DFT results

r2SCAN+rVV10 gives the Rh(110)/HfO2(100)/Rh(110) heterostructure in short circuit with HfO2 in the P42/nmc phase (8 cation planes thick, clamped to the polar phase's lattice, pseudocubic indices, fourfold axis in the plane along the polar phase's long axis, fcc Rh strained to fit the film, abrupt single-domain model) (remark: not checked against measurements) a change in the capacitor's total energy on going from the polar film to this phase of 84 meV per formula unit and a ΔE_interfaces+field relative to the polar capacitor of -0.07 J/m². RPBE on r2SCAN+rVV10 geometries gives a short-circuited capacitor of (001)-oriented monoclinic Hf0.5Zr0.5O2 (space group P21/c) with (110)-oriented iridium electrodes (8 cation planes thick, ordered alloy, clamped to the polar phase's lattice, twofold axis a along the polar phase's long axis, fcc Ir strained to fit the film, abrupt single-domain model) (remark: not checked against measurements) a change in the capacitor's total energy on going from the polar film to this phase of -71 meV per formula unit and a ΔE_interfaces+field relative to the polar capacitor of 0.03 J/m².